Simulation summary

r2SCAN+rVV10 run on CsYZnSe3 (space group Cmcm) finished: magnetic moment = 0.0 μB per atom
r2SCAN run on Gd5Sc3O12 (space group P21/c) (remark: the magnetic order is undecided) finished: magnetic moment = 0.3 μB per atom
r2SCAN run on Fe2GeS4 (space group P-42m) finished: magnetic moment = 0.0 μB per atom
r2SCAN run on Mg4Sc2Zr3N9 (space group Immm) (remark: the magnetic order is undecided) finished: magnetic moment = 0.0 μB per atom
r2SCAN run on W5Be2Si (space group I4/mcm) finished: magnetic moment = 0.0 μB per atom
PBEsol run on ScTi2Os3 (space group P4/mmm) finished: magnetic moment = 0.0 μB per atom
r2SCAN+rVV10 run on MgH2Te2 (space group P-3m1) finished: magnetic moment = 0.0 μB per atom
r2SCAN+rVV10 run on HgGeSe3 (space group C2221) finished: magnetic moment = 0.0 μB per atom